{"formula": "calcium bismuth oxide (CaBiO3)", "sg": "R3", "xc": "SCAN+rVV10", "formation energy [eV/atom]": -2.0}
{"formula": "intermetallic V2RhPd2", "sg": "I4/mmm", "xc": "vdW-DF2", "remark": "doubtful: it includes the strain energy of another functional's geometry", "formation energy [eV/atom]": -0.2}